Calculated properties

Compound & Symmetry & Theory & Formation energy referenced to the Fm3̄m phases of CaO and CdO [meV atom⁻¹] \\
\hline
CaCd₃O₄ & #221 & RPA@r2SCAN & -6.063 \\